| formula | case | theory | remark | E_TS − E_IS, with the reactants adsorbed separately as the initial state [eV] |
|---|---|---|---|---|
| surface step Al(CH3)2Cl2* + Cu* → Al(CH3)Cl2* + Cu(CH3)* on the Al/Cu-terminated (001) surface of η2-CuAl, indexed with axes b < c < a | - | r2SCAN+rVV10//rev-vdW-DF2 | the same calculation in rev-vdW-DF2 missed its lab check; the saddle is only one stage's, and another may be higher; DFT didn't follow the whole path | 0.52 |
| reaction MoCp2Cl2* + Zn* → MoCp2Cl* + ZnCl* on Mo(110) precovered with 14.3 Zn per nm² | slab area 1.75 × 10⁻¹⁴ cm² per cell | r2SCAN+rVV10//rev-vdW-DF2 | the same calculation in rev-vdW-DF2 missed its lab check on clean surfaces' barriers; the path may rise further; only an estimate, as no saddle converged | 0.28 |